{"compound": "Ba2PdO2F2", "space_group": "I4/mmm", "system": "Rb replacing Ba, substitution level 1/10", "method": "GGA-PBEsol", "substitution energy [eV]": 3.54}
{"compound": "cubic gallium arsenide", "system": "W replacing Ga, substitution level 1/16", "method": "GGA-PBEsol", "substitution energy [eV]": 3.64}
{"compound": "Sr2Zn4InAl3", "space_group": "C222", "system": "Li replacing Zn (site 2 of 3), substitution level 1/12", "method": "r2SCAN+D4", "remark": "doubtful", "substitution energy [eV]": 0.48}
{"compound": "Cu2C3S3", "space_group": "P-1", "system": "Sn replacing S (site 2 of 3), substitution level 1/12", "method": "DFT-LDA", "remark": "doubtful: it includes the strain energy of another functional's geometry", "substitution energy [eV]": 1.14}